Computed values

Compound & Symmetry & System & measured & Theory & Remark & top zone-centre optical mode [cm-1] \\
\hline
TiO2-II & Pbcn & +0.5% uniaxial strain along [001] & unstrained TiO2 (rutile, P42/mnm): highest zone-centre phonon = 826 cm⁻¹ (Raman-active B2g mode) & PET-MAD-S 1.6 (machine-learned potential) & without LO-TO splitting & 797 \\
SnTe$_2$ & Fd$\bar{3}$m & - & - & PET-OMAD-S (machine-learned potential) & without LO-TO splitting & 142 \\